Calculations on TaNbGa in Fmm2 with RPA@r2SCAN yield a formation energy referenced to the I4/mmm phases of Nb2Ga and Ta2Ga of 3.435 meV per atom.